First-principles data

Crystal  Space group  Theory  Remark  Mixing energy relative to Y$_3$ScO$_6$ and La$_3$ScO$_6$ in the R-3 structure [meV/atom]
La5YSc2O12  P1  LDA  doubtful: it includes the strain energy of another functional's geometry  7.466